Computed values

DFT-PBE gives a (11-20)-oriented Al3As2P surface [P3m1, trigonal] (9.9 Å film) a VBM depth below vacuum of 5.54 eV.
hybrid DFT (HSE06) gives a sheet of PtS2 [P-3m1] (1 layer) a VBM depth below vacuum of 7.10 eV.